Calculations on GaIn3NSb3 (R3m) with PBEsol yield a C33 of 101.5 GPa, a C44 of 18.58 GPa, an isotropic Poisson ratio (VRH) of 0.347, an empirical Vickers hardness estimate of 2.604 GPa, a longitudinal wave velocity of the polycrystalline aggregate of 3.527 km s⁻¹ and a transverse sound velocity vt of the polycrystalline aggregate of 1.709 km s⁻¹.